Simulation summary

formula	case	method	remark	thermodynamically stable charge state for a Fermi energy at the VBM of single-layer MoS₂ [e]	energetically favored charge state for a Fermi energy at the bottom of the conduction band of single-layer MoS₂ [e]
S substituting for O near the interface of amorphous HfO₂ on single-layer MoS₂	0.9 Å into the amorphous HfO2 from interface 2, at a site bonded to 3 Hf	HSE06+D3(BJ)	one site in one model; shallow levels aren't counted; a nearby site is lower; a lower state of another sort isn't counted; includes a wider rearrangement of the stack; a more oxidized form may be more stable	6	0.00
sulfur vacancy with an added fluorine atom near the interface of amorphous SiO₂ deposited on monolayer MoS₂	1.5 Å into the monolayer MoS2 from interface 1	TASK	one site in one model; shallow levels aren't counted	1	0.00